DFT results

[ωB97M-V//ωB97X-D3(BJ)] the product complex of the gas-phase silylation Al(CH3CH(CH3)O)(CH3)2 + SiH4 → Al(SiH3)(CH3)2 + CH3CH(CH3)OH, singlet (remark: not checked against measurements): enthalpy minus the summed enthalpies of the isolated reactants, all at 298 K = 52.4 kJ mol⁻¹
[r2SCAN-D4//ωB97X-D3(BJ)] the reactant complex of the gas-phase oxidative addition Co(CO)3 + SiH2Cl2 → Co(SiH2Cl)Cl(CO)3, doublet (remark: not checked against measurements): enthalpy minus the summed enthalpies of the isolated reactants, all at 298 K = -71.7 kJ mol⁻¹